Computed values

Task: estimate the r2SCAN result for LiMgLa₂Co₂Si₄ (C222, No. 21).
Answer: calculated VBM–CBM gap 0.00 eV

Q: What does PBEsol give for SnGePb₄ (P-3m1, No. 164) (at 2 GPa)?
A: The calculated VBM–CBM gap is 0.00 eV.

Q: What does GAM give for the La-Zr-Sn compound LaZr₂Sn (Cmcm, No. 63)?
A: The calculated VBM–CBM gap is 0.00 eV.

Task: estimate the HSE06 result for cobalt phosphosulfide (P2₁/c, No. 14).
Answer: calculated VBM–CBM gap 1.31 eV
In experiments on CoPS (pyrite-type derivative, tetragonal), the band gap is 0.4 eV (298 K).

Task: estimate the TM result for Y₂Cu₃RhB₄C₂ (C222, No. 21).
Answer: calculated VBM–CBM gap 0.00 eV

Task: estimate the HSE12s result for CoIrNiSi6 (P3m1).
Answer: calculated VBM–CBM gap 0.00 eV

Task: estimate the HSE06 result for the Hf-Mn-Ir compound HfMnIr₂ (Fm-3m, No. 225).
Answer: calculated VBM–CBM gap 0.00 eV

Task: estimate the SCAN result for YAuO2 (P63/mmc) (+1.5% uniaxial strain along [11-20]).
Answer: calculated VBM–CBM gap 2.79 eV

Task: estimate the WC result for the Co-Ag-Al compound CoAg₆Al (P4/mmm, No. 123).
Answer: calculated VBM–CBM gap 0.00 eV

Q: What does BEEF-vdW give for zirconium nickel sulfide (Zr₂NiS₄) (Cm, No. 8) (-3% uniaxial strain along [010])?
A: The calculated VBM–CBM gap is 0.00 eV.

Q: What does HSE06 give for Hg₃Zn₅S₅Se₃ (P3m1, No. 156) (+0.5% biaxial strain in the (0001) plane)?
A: The calculated VBM–CBM gap is 0.75 eV.

Task: estimate the HSE06 result for Cu2WSe5 (C2/m).
Answer: calculated VBM–CBM gap 0.00 eV

Q: What does r2SCAN give for the Ca-Cu-Ga compound CaCuGa₆ (P4/mmm, No. 123) (at 5 GPa)?
A: The calculated VBM–CBM gap is 0.00 eV.

Task: estimate the HSE06 result for the Mn-Pt-Au compound Mn₅Pt₄Au (P4/mmm, No. 123) (spins alternating (110) planes).
Answer: calculated VBM–CBM gap 0.00 eV

Q: What does HISS give for the Hf-Mn-Ru compound Hf₅Mn₄Ru (P4/mmm, No. 123) (remark: doubtful: it relaxed to a cell whose proportions differ from the given one's by over 8%)?
A: The calculated VBM–CBM gap is 0.00 eV.

Q: What does HSEsol+SOC give for TaSe2 (Fmm2) (+1% biaxial strain in the (010) plane)?
A: The calculated VBM–CBM gap is 0.00 eV.
As measured, unstrained TaSe2 (phase not stated) has a band gap of 0 eV (a metal, no gap).

Q: What does HSE06 give for Ga₂TaSbO₈ (Cmmm, No. 65) (at 6 GPa)?
A: The calculated VBM–CBM gap is 3.52 eV.

Q: What does HSE06+D3(BJ) give for indium telluride (In₃Te₄) (R-3m, No. 166) (+0.8% uniaxial strain along [1-100])?
A: The calculated VBM–CBM gap is 0.00 eV.

Q: What does HSE06 give for Mn3Pt4Cu (P4/mmm) (remark: not the ground state; doubtful: it relaxed to a cell whose proportions differ from the given one's by over 8%)?
A: The calculated VBM–CBM gap is 0.00 eV.

Task: estimate the HSE03 result for Al₅PAs₄ (Imm2, No. 44).
Answer: calculated VBM–CBM gap 1.93 eV

Task: estimate the HSE06 result for cesium telluride (Cs₂Te₅) (C2/m, No. 12) (on the lattice of Rb2Te5).
Answer: calculated VBM–CBM gap 1.07 eV

Task: estimate the OFR2 result for samarium cobalt boride (SmCo₃B₂) (P6/mmm, No. 191).
Answer: calculated VBM–CBM gap 0.00 eV

Task: estimate the HISS result for Ga₅B₃N₇Sb (P3m1, No. 156).
Answer: calculated VBM–CBM gap 0.00 eV

Q: What does HSE06 give for pyrite-type platinum pernitride (-1% biaxial strain in the (111) plane)?
A: The calculated VBM–CBM gap is 2.70 eV.